{"formula": "AsSe₂", "sg": "#12", "case": "at 8 GPa", "xc": "HSE06+D3(BJ)", "calculated band gap [eV]": 0.00}
{"formula": "Al₆PSb₅", "sg": "#47", "case": "at 1.5 GPa", "xc": "DFT (r2SCAN)", "calculated band gap [eV]": 0.00}
{"formula": "Cu₂LuLaO₆", "sg": "#155", "xc": "AM05", "calculated band gap [eV]": 0.00}
{"formula": "CS₂", "sg": "#194", "case": "at 1.5 GPa", "xc": "rVV10", "calculated band gap [eV]": 0.00}
{"formula": "GeTeSe", "sg": "P-3m1", "xc": "r²SCAN+rVV10", "calculated band gap [eV]": 0.00}
{"formula": "BaVP2", "sg": "P4/nmm", "xc": "DFT (PBEsol)", "calculated band gap [eV]": 0.00}
{"formula": "CsLaSeTe", "sg": "#160", "xc": "DSH", "calculated band gap [eV]": 2.94}
{"formula": "AgAuCl₆", "sg": "#149", "case": "+1.5% biaxial strain in the (0001) plane", "xc": "hybrid DFT (HSE06)", "calculated band gap [eV]": 1.26}
{"formula": "La₂Na₂SbCl₅", "sg": "#139", "case": "at 1 GPa", "xc": "GW (G0W0 from r²SCAN)", "calculated band gap [eV]": 0.36}
{"formula": "CuAgSe₆", "sg": "#12", "case": "+1% biaxial strain in the (100) plane", "xc": "vdW-DF2", "calculated band gap [eV]": 0.00}
{"formula": "Pb7S5Se2", "sg": "C2/m", "case": "+3% biaxial strain in the (001) plane", "xc": "HSE03+SOC", "calculated band gap [eV]": 0.00}
{"formula": "C₈H₂₀AsLiO₄", "sg": "#15", "case": "at 3 GPa", "xc": "r²SCAN+D3(BJ)", "calculated band gap [eV]": 0.48}
{"formula": "GaAg₈", "sg": "#139", "case": "on the lattice of Ag8Pb", "xc": "hybrid DFT (HSE06)", "calculated band gap [eV]": 0.00}
{"formula": "TiMo₂WSe₈", "sg": "#156", "case": "+2.4% uniaxial strain along [11-20]", "xc": "HSE06+D3(BJ)", "calculated band gap [eV]": 0.00}
{"formula": "Lu₂Si₂S₇", "sg": "#12", "xc": "vdW-DF-C09", "calculated band gap [eV]": 1.40}
{"formula": "Ni₈PtFeMn₂", "sg": "#8", "case": "-1.6% biaxial strain in the (100) plane", "xc": "hybrid DFT (HSE06)", "calculated band gap [eV]": 0.00}
{"formula": "BeMg4Te5", "sg": "I-4", "xc": "DFT (LDA)", "calculated band gap [eV]": 2.25}
{"formula": "HRhS₂", "sg": "#31", "xc": "GW (G0W0 from r²SCAN)", "calculated band gap [eV]": 1.15}
{"formula": "Co2CuIn4", "sg": "C2/m", "xc": "PBEsol+DMFT", "calculated band gap [eV]": 0.00}
{"formula": "AgY₃O", "sg": "#127", "xc": "LAK", "calculated band gap [eV]": 0.00}
{"formula": "Zr2GaB", "sg": "R-3m", "case": "-0.5% biaxial strain in the (11-20) plane", "xc": "r²SCAN+SOC", "calculated band gap [eV]": 0.00}
{"formula": "Fe9O10", "sg": "P-1", "xc": "DFT (r2SCAN)", "remark": "not the ground state", "calculated band gap [eV]": 0.00}
{"formula": "Ga3AlNBi3", "sg": "Pmm2", "xc": "DFT (r2SCAN)", "calculated band gap [eV]": 0.00}
{"formula": "Cu₂Pd₄YSi", "sg": "#166", "case": "-1.5% biaxial strain in the (0001) plane", "xc": "WC", "calculated band gap [eV]": 0.00}